DFT results

compound, space group, functional, result
CsGdZnTe3, "Cmcm, No. 63", r²SCAN+rVV10, magnetic moment per atom 0.00 μB/atom
NiCrO3, "R-3, No. 148", DFT-r2SCAN, mean atomic volume 9.4 Å³/atom